(101) face of α-cristobalite (SiO2) bearing 4.9 single silanols (≡Si–OH) per square nanometre, reaction Y-O-H* + Zr(NMe2)4 → Y-O-Zr(NMe2)3* + HNMe2 (next cycle's ligand exchange; following O-H* + YCp3 → O-Y(C5H5)2* + CpH and then O-Y(C5H5)2* + H2O → O-Y(C5H5)(OH)* + CpH and then O-Y(C5H5)(OH)* + H2O → O-Y(OH)2* + CpH; the grafted Y is bonded to three O and one OH of the surface), 1.63 nm² supercell | HSE06-D3(BJ)//r²SCAN+rVV10 (remark: not checked against measurements; a surface group had already gained or lost an atom, unlike in the equation; the starting fragment isn't quite the equation's) | E_ads before reaction (negative = bound) -1.89 eV | reaction energy with reactants and products at infinite separation -1.41 eV | energy of the adsorbed products relative to the separated reactants, prior to desorption -2.31 eV | energy of desorption of the volatile reaction product 0.90 eV